Relaxed structures from a DFT study of a Ge vacancy near the interface of HfO2/SiO2 on Si0.75Ge0.25(001) strained to Si

They can include metastable forms and reference structures, such as a clean host or a free molecule. Learned potentials proposed many of the starting structures, and made any amorphous part.

A periodic cell (Ge21H4Hf33O130Si100, charge -2), relaxed in HSE06:
288
Lattice="10.8885 0 0 0 10.8885 0 1.0626 -0.3853 38.1647" pbc="T T T"
O 2.922 2.76 0.042
O 8.31 8.15 0.114
Si 9.477 9.278 0.25
Si 4.002 3.989 0.294
Si 4.027 9.488 0.324
Si 7.173 7.034 0.429
Si 2.086 7.083 0.351
Si 1.566 1.978 0.484
Si 7.449 1.811 0.562
Si 9.126 3.521 0.563
Si 0.264 8.115 1.494
Ge 2.74 0.136 1.604
Si 8.529 0.07 1.662
Si 5.621 2.82 1.652
Ge 8.278 5.4 1.717
Ge 5.555 8.231 1.653
Si 2.858 5.442 1.773
Ge 0.122 3.146 2.03
Si 9.967 6.601 2.91
Si 4.155 1.514 2.99
Si 4.307 6.76 3.037
Si 1.504 9.498 2.994
Ge 7.044 9.607 2.976
Si 9.836 1.344 3.12
Si 6.929 4.082 3.152
Si 0.533 4.921 3.959
Si 5.558 0.053 4.348
Ge 2.648 3.002 4.333
Si 2.912 8.125 4.341
Ge 8.492 8.053 4.295
Si 8.359 2.663 4.408
Si 0.262 -0.036 4.463
Si 5.627 5.459 4.49
Si 1.56 6.582 5.518
Si 9.856 4.031 5.637
Si 6.983 1.312 5.715
Si 4.283 9.49 5.729
Si 9.775 9.459 5.721
Si 1.634 1.351 5.788
Si 4.253 4.051 5.752
Si 7.077 6.777 5.773
Ge 0.229 7.978 6.997
Ge 8.375 -0.068 7.088
Si 2.981 -0.018 7.13
Si 0.213 2.665 7.126
Ge 5.624 2.663 7.096
Ge 2.928 5.448 7.117
Si 8.491 5.397 7.054
Si 5.687 8.146 7.114
Ge 1.579 9.442 8.432
Si 4.309 1.315 8.547
Si 9.75 1.304 8.485
Si 1.56 4.053 8.494
Ge 7.051 4.066 8.452
Si 9.755 6.734 8.517
Si 4.341 6.775 8.498
Si 7.024 9.482 8.522
Si 11.059 -0.096 9.826
Si 5.708 -0.023 9.896
Ge 8.372 2.64 9.901
Si 2.959 2.74 9.853
Si 5.669 5.409 9.87
Si 11.116 5.393 9.896
Ge 2.983 8.122 9.909
Si 8.39 8.12 9.877
Si 1.565 1.316 11.061
Si 9.722 4.058 11.232
Si 7.008 6.77 11.225
Si 4.386 9.511 11.247
Si 4.336 4.062 11.296
Si 1.582 6.749 11.282
Si 9.719 9.48 11.295
Si 7.017 1.292 11.358
Ge 2.971 0.057 12.469
Ge 11.073 2.588 12.484
Ge 8.353 5.422 12.643
Si 11.114 8.123 12.637
Si 8.361 -0.083 12.745
Si 5.673 2.682 12.718
Si 3.005 5.48 12.654
Ge 5.702 8.129 12.695
Ge 1.582 4.011 13.827
Si 1.656 9.543 13.84
Si 4.3 1.288 14.038
Si 9.778 1.266 14.026
Si 9.757 6.797 14.038
Si 6.997 4.056 14.115
Si 4.255 6.86 14.151
Ge 7.054 9.463 14.294
Si 2.65 2.453 15.195
Si 10.926 5.147 15.173
Si 0.561 0.133 15.256
Si 8.717 2.921 15.277
Si 3.276 8.729 15.312
Si 5.075 10.365 15.342
Si 5.866 5.714 15.412
Si 8.269 7.784 15.591
O 1.583 1.326 15.713
O 9.825 4.045 15.761
O 7.086 6.699 15.878
H 0.791 5.741 16.301
O 8.178 2.175 16.642
O 3.053 3.249 16.562
O 11.209 10.22 16.683
H 5.314 -0.105 16.756
O 5.155 5.356 16.848
O 2.508 8.641 16.81
O 8.912 8.034 17.104
Si 1.3 9.346 17.645
Si 7.882 2.69 18.136
Si 2.598 3.351 18.099
O 6.49 3.512 18.083
O 1.085 3.964 18.249
O 10.059 5.898 18.18
Si 5.329 4.618 18.256
Si 9.81 7.489 18.338
O 11.243 8.235 18.356
O 9.239 3.453 18.636
O 2.664 1.888 18.761
O 3.839 4.183 18.764
Si 10.515 4.47 18.801
O 1.959 10.246 18.831
O 7.504 1.473 19.114
O 5.937 5.544 19.448
Si 2.047 0.733 19.677
O 9.048 7.749 19.787
O 11.429 1.232 20.059
O 6.65 10.078 20.153
Si 7.522 0.548 20.419
O 10.709 4.691 20.384
O 9.105 0.239 20.666
O 2.899 0.57 21.04
Si 6.364 5.18 20.965
Si 10.38 1.019 21.239
O 7.804 4.532 21.27
Si 9.196 7.981 21.383
Hf 5.982 8.794 21.467
O 5.256 4.167 21.614
O 6.353 6.654 21.666
O 7.038 1.226 21.796
O 10.341 8.944 21.813
O 3.229 5.771 21.853
Hf 9.702 4.459 21.992
O 4.135 8.237 22.046
O 10.025 2.406 22.077
O 9.307 6.567 22.232
O 7.841 8.543 22.194
O 2.832 3.158 22.349
O 1.543 7.714 22.34
Si 3.867 4.379 22.374
O 11.043 0.281 22.523
Si 3.005 7.202 22.553
O 5.412 10.256 22.753
Hf 3.11 1.046 22.944
O 11.257 4.806 23.33
Hf 0.686 9.244 23.32
Hf 7.564 6.635 23.488
O 2.586 9.967 23.466
Hf 6.561 0.862 23.691
O 4.868 1.938 23.743
O 1.57 1.832 23.904
O 3.822 4.611 24.029
O 6.453 5.019 24.005
Hf 10.422 1.553 24.138
O 8.837 4.873 24.124
O 8.39 1.991 24.178
O 3.341 7.226 24.223
O 5.869 7.618 24.212
Hf 4.434 9.209 24.311
Hf 1.825 3.841 24.364
O 11.443 7.84 24.848
Hf 10.404 6.043 24.91
O 10.623 10.624 24.924
O 8.704 7.445 24.954
O 6.205 10.173 25.071
Hf 7.479 3.619 25.199
Hf 5.028 5.931 25.172
O 3.696 0.342 25.251
O 10.988 3.07 25.446
O 1.358 5.497 25.633
O 6.555 1.694 25.696
Hf 4.516 2.196 25.887
O 2.697 3.018 26.076
O 5.564 4.019 26.108
Hf 2.141 7.328 26.199
O 3.691 8.788 26.206
O 6.675 6.288 26.512
O 3.736 6.038 26.684
O 8.588 9.779 26.703
O 9.77 6.016 26.784
Hf 6.809 -0.22 26.936
O 1.441 0.784 27.042
Hf 8.287 7.592 26.963
Hf 10.508 10.438 26.988
O 7.965 3.773 27.089
O 1.269 9.137 27.058
Hf 3.003 10.482 27.104
O 9.908 1.467 27.235
Hf 0.921 2.721 27.361
O 4.675 0.915 27.527
O 6.466 8.862 27.745
Hf 6.495 4.938 28.089
O 1.938 6.924 28.247
O 9.963 7.957 28.194
O 7.237 1.163 28.365
O 10.367 3.932 28.378
O 2.223 3.805 28.501
Hf 8.853 2.516 28.575
O 4.893 3.71 28.657
Hf 3.371 5.482 28.684
O 8.012 6.199 28.72
Hf 9.944 5.876 28.942
O 5.204 6.428 29.025
O 2.762 9.749 29.066
O 10.607 10.346 29.059
Hf 0.822 8.531 29.169
Hf 5.573 1.898 29.412
O 0.906 1.886 29.541
O 7.284 3.491 29.592
Hf 5.73 8.377 29.581
O 5.381 10.541 29.859
O 3.695 1.541 30.078
O 11.059 6.956 30.281
O 9.258 1.896 30.449
Hf 2.329 3.006 30.401
O 7.35 8.249 30.541
O 2.872 5.129 30.552
Hf 3.577 10.411 30.739
Hf 10.878 0.506 30.787
O 9.531 4.687 30.917
O 4.382 8.529 31.076
O 0.894 9.384 31.069
O 5.823 2.53 31.43
Hf 7.911 3.274 31.601
O 1.908 0.88 31.822
O 1.034 3.716 31.845
Si 7.697 8.432 32.11
O 3.487 3.417 32.24
Si 10.556 4.528 32.151
O 7.041 4.958 32.238
O 9.161 7.874 32.34
O 2.383 7.241 32.436
Hf 11.153 7.896 32.354
O 9.853 0.122 32.461
O 7.452 9.975 32.488
Si 4.804 2.63 32.716
Hf 2.501 5.217 32.665
O 7.786 1.72 32.785
O 11.22 5.842 32.794
O 6.49 7.617 32.917
O 3.18 9.872 32.894
O 4.22 1.141 33.041
Si 8.382 0.27 33.119
O 4.712 5.987 33.111
Si 2.711 0.506 33.222
O 9.722 3.621 33.235
Hf 4.035 7.984 33.167
Si 6.361 5.968 33.268
O 5.404 3.343 34.039
O 11.168 8.747 34.118
O 1.924 0.8 34.562
O 2.441 5.245 34.599
O 8.212 0.092 34.727
O 7.181 5.873 34.658
Si 9.954 3.453 34.922
O 3.401 7.646 34.988
O 11.489 2.917 35.199
O 8.763 2.508 35.406
O 9.604 4.933 35.432
O 9.255 7.482 35.386
O 3.458 2.579 35.489
Si 5.084 2.841 35.6
Si 8.469 6.089 35.649
Si 10.743 8.157 35.566
O 6.166 1.604 35.678
Si 1.931 2.016 35.678
Si 2.442 6.48 35.654
Si 7.769 1.263 35.764
O 11.813 6.99 35.869
O 5.425 3.854 36.807
O 10.813 9.22 36.798
O 2.878 5.914 37.087
O 7.838 6.031 37.121
O 8.094 0.796 37.248
O 1.793 1.461 37.179
H 5.752 9.702 37.296
H 10.616 3.516 37.361
O 4.03 7.976 37.961

A periodic cell (Ge21H4Hf33O130Si100, charge +2), relaxed in HSE06:
288
Lattice="10.8885 0 0 0 10.8885 0 1.0626 -0.3853 38.1647" pbc="T T T"
Si 4.275 4.052 0.203
Si 2.088 7.311 0.168
O 8.282 8.189 0.183
Si 9.503 9.263 0.188
Si 3.923 9.675 0.16
Si 7.154 7.048 0.331
O 2.822 3.335 0.415
Si 7.578 1.82 0.521
Si 1.633 2.236 0.582
Si 9.214 3.617 0.648
Si 3.81 6.149 1.234
Ge 5.403 8.229 1.438
Si 0.265 8.108 1.491
Si 8.554 0.045 1.64
Ge 2.733 0.272 1.557
Si 5.728 2.797 1.628
Ge 8.196 5.448 1.711
Ge 0.118 3.143 2.253
Si 4.31 1.404 2.913
Si 9.812 6.714 2.897
Si 1.482 9.576 2.922
Ge 6.99 9.553 2.942
Si 9.766 1.332 3.216
Si 6.916 4.096 3.162
Si 4.314 6.833 3.287
Si 0.128 5.09 4.117
Ge 8.395 8.069 4.325
Si 5.542 -0.037 4.369
Si 2.803 8.216 4.363
Ge 3.003 2.594 4.509
Si 8.269 2.65 4.454
Si 0.205 10.804 4.471
Si 5.667 5.444 4.562
Si 1.485 6.602 5.519
Si 6.912 1.274 5.736
Si 9.694 9.46 5.746
Si 1.515 1.294 5.835
Si 9.68 4.01 5.758
Si 4.217 4.122 5.81
Si 4.213 9.493 5.779
Si 7.041 6.8 5.852
Ge 11.015 7.957 7.021
Ge 8.314 -0.068 7.129
Ge 5.55 2.611 7.134
Ge 2.82 5.455 7.146
Si 2.922 -0.029 7.188
Si 11.038 2.682 7.166
Si 8.388 5.407 7.161
Si 5.616 8.15 7.16
Si 9.682 1.307 8.514
Si 1.487 4.052 8.539
Ge 6.947 4.058 8.505
Si 4.26 6.778 8.52
Ge 1.489 9.425 8.451
Si 4.223 1.313 8.601
Si 9.686 6.731 8.581
Si 6.957 9.486 8.558
Si 5.644 -0.026 9.931
Ge 8.301 2.633 9.935
Si 2.887 2.746 9.898
Si 5.572 5.404 9.908
Si 11.048 5.392 9.943
Ge 2.909 8.12 9.934
Si 8.315 8.122 9.918
Si 10.98 10.782 9.851
Si 1.494 1.305 11.079
Si 4.26 4.06 11.341
Si 9.644 4.061 11.266
Si 1.514 6.75 11.312
Si 6.932 6.764 11.251
Si 4.317 9.507 11.27
Si 9.644 9.479 11.328
Si 6.948 1.289 11.392
Ge 2.905 0.055 12.489
Ge 10.995 2.571 12.503
Si 5.609 2.682 12.748
Ge 8.275 5.419 12.679
Si 2.936 5.486 12.684
Ge 5.634 8.125 12.722
Si 11.048 8.125 12.658
Si 8.29 -0.089 12.774
Ge 1.511 4.004 13.827
Si 1.595 9.539 13.852
Si 9.714 1.252 14.045
Si 9.695 6.797 14.049
Si 4.236 1.279 14.053
Si 6.928 4.048 14.149
Si 4.191 6.857 14.173
Ge 6.99 9.456 14.32
Si 2.592 2.459 15.21
Si 10.87 5.147 15.185
Si 0.5 0.121 15.28
Si 8.656 2.905 15.301
Si 3.213 8.724 15.331
Si 5.797 5.71 15.445
Si 5.013 10.363 15.363
Si 8.223 7.779 15.62
O 1.518 1.329 15.679
O 9.764 4.044 15.723
O 7.032 6.698 15.834
H 0.76 5.747 16.286
O 3.005 3.273 16.539
O 8.142 2.141 16.639
O 11.161 10.202 16.681
H 5.266 -0.093 16.765
O 2.445 8.626 16.796
O 5.081 5.384 16.86
O 8.872 8.025 17.099
Si 1.251 9.335 17.672
O 6.463 3.534 17.984
Si 7.837 2.691 18.14
Si 2.559 3.347 18.1
O 10.02 5.88 18.128
O 1.046 3.959 18.208
Si 5.297 4.615 18.266
O 11.197 8.214 18.343
Si 9.767 7.462 18.353
O 9.208 3.446 18.594
O 2.637 1.863 18.697
O 3.809 4.166 18.753
Si 10.481 4.463 18.794
O 1.934 10.24 18.815
O 7.419 1.496 19.111
O 5.929 5.529 19.437
Si 2.038 0.733 19.67
O 9.003 7.719 19.777
O 11.428 1.243 20.038
O 6.644 10.068 20.123
Si 7.507 0.539 20.402
O 10.689 4.7 20.359
O 9.102 0.255 20.579
O 2.909 0.571 21.009
Si 6.37 5.176 20.961
Si 10.363 1.018 21.208
O 7.811 4.523 21.233
Si 9.19 7.975 21.377
Hf 5.985 8.794 21.46
O 5.267 4.155 21.598
O 6.364 6.652 21.649
O 10.359 8.932 21.743
O 7.057 1.206 21.789
O 3.244 5.76 21.834
O 10.015 2.405 22.046
Hf 9.695 4.453 21.988
O 4.144 8.23 22.042
O 9.307 6.565 22.224
O 7.846 8.551 22.189
O 2.844 3.15 22.33
O 1.551 7.703 22.311
Si 3.88 4.37 22.362
O 11.007 0.267 22.492
Si 3.01 7.189 22.534
O 5.399 10.263 22.733
Hf 3.127 1.037 22.925
O 11.264 4.801 23.303
Hf 0.689 9.233 23.279
O 2.581 9.965 23.439
Hf 7.566 6.633 23.481
Hf 6.566 0.853 23.68
O 4.878 1.941 23.729
O 1.573 1.818 23.869
O 3.834 4.599 24.016
O 6.461 5.01 23.997
Hf 10.425 1.543 24.106
O 8.844 4.862 24.101
O 8.395 1.988 24.165
O 3.341 7.214 24.206
O 5.872 7.608 24.201
Hf 1.832 3.83 24.329
Hf 4.434 9.197 24.285
O 11.448 7.832 24.815
Hf 10.417 6.033 24.881
O 8.714 7.434 24.941
O 10.638 10.62 24.903
O 6.216 10.158 25.046
O 3.708 0.336 25.228
Hf 7.49 3.61 25.183
Hf 5.035 5.922 25.157
O 10.998 3.064 25.419
O 1.366 5.487 25.607
O 6.562 1.682 25.687
Hf 4.525 2.2 25.86
O 2.699 3.013 26.052
O 5.574 4.013 26.113
Hf 2.145 7.323 26.16
O 3.699 8.778 26.182
O 6.688 6.278 26.508
O 3.743 6.034 26.67
O 8.61 9.765 26.68
O 9.781 5.999 26.764
Hf 6.837 -0.234 26.898
Hf 8.3 7.581 26.94
O 1.455 0.784 27.042
O 1.28 9.131 27.029
Hf 10.527 10.432 26.951
O 7.975 3.757 27.082
Hf 3.021 10.481 27.066
O 9.929 1.459 27.214
Hf 0.934 2.723 27.312
O 4.669 0.928 27.519
O 6.489 8.851 27.727
Hf 6.506 4.928 28.079
O 1.922 6.9 28.219
O 9.985 7.939 28.173
O 7.247 1.136 28.35
O 10.382 3.914 28.375
Hf 8.862 2.5 28.535
O 2.235 3.802 28.485
Hf 3.382 5.487 28.645
O 4.898 3.701 28.678
O 8.039 6.17 28.72
Hf 9.971 5.872 28.893
O 5.213 6.431 29.015
O 2.788 9.713 29.024
O 10.633 10.331 29.047
Hf 0.852 8.525 29.122
Hf 5.578 1.862 29.369
O 0.945 1.876 29.571
O 7.297 3.461 29.58
Hf 5.754 8.381 29.552
O 5.359 10.509 29.838
O 3.713 1.511 30.114
O 11.064 6.973 30.284
O 9.268 1.865 30.434
Hf 2.374 3.007 30.366
O 2.882 5.151 30.538
O 7.381 8.285 30.526
Hf 10.909 0.499 30.75
Hf 3.543 10.377 30.711
O 9.568 4.634 30.959
O 1.006 9.383 31.038
O 4.402 8.515 31.08
O 5.891 2.438 31.427
Hf 7.95 3.23 31.544
O 1.938 0.862 31.89
O 1.111 3.714 31.857
Si 7.738 8.453 32.086
O 3.575 3.435 32.205
Si 10.624 4.511 32.158
O 7.081 4.922 32.207
Hf 11.195 7.884 32.268
O 9.913 0.079 32.447
O 2.428 7.241 32.44
O 9.201 7.902 32.351
O 7.479 9.983 32.523
Hf 2.562 5.219 32.602
Si 4.86 2.607 32.675
O 11.272 5.844 32.788
O 7.888 1.739 32.857
O 6.538 7.608 32.893
O 3.251 9.875 32.949
Si 8.458 0.261 33.103
O 4.763 5.974 33.102
Hf 4.1 7.989 33.104
O 4.25 1.183 33.159
Si 6.411 5.957 33.204
Si 2.76 0.5 33.262
O 9.858 3.609 33.303
O 5.485 3.331 34.008
O 11.257 8.718 34.094
O 2.482 5.197 34.591
O 7.26 5.85 34.605
O 8.362 0.069 34.739
O 2.024 0.819 34.66
Si 10.068 3.463 34.936
O 3.476 7.629 34.978
O 11.594 2.95 35.33
O 9.326 7.472 35.412
O 8.908 2.508 35.501
Si 5.219 2.787 35.515
O 9.681 4.921 35.513
Si 10.826 8.133 35.507
O 3.603 2.562 35.638
Si 8.534 6.075 35.574
Si 2.505 6.468 35.565
Si 7.906 1.251 35.722
O 6.293 1.564 35.672
Si 2.044 2.058 35.721
O 1.008 6.995 35.928
O 5.611 3.773 36.768
O 10.849 9.199 36.784
O 2.981 5.953 37.06
O 7.849 6.044 37.059
H 5.753 9.858 37.192
O 8.186 0.805 37.255
O 1.921 1.632 37.311
H 10.905 3.613 37.534
O 3.773 8.338 37.794
